Computed values

Task: estimate the PBEsol result for polar orthorhombic HfO2 (space group Pca2₁) (monodomain (011) film at a biaxial strain of 0%, Voigt axes set with 1 on the long axis and 3 on the polarization vector counted from the fluorite structure) (remark: not checked against measurements).
Answer: piezoelectric constant d33,f of a clamped film (along its normal) -1.33 pm/V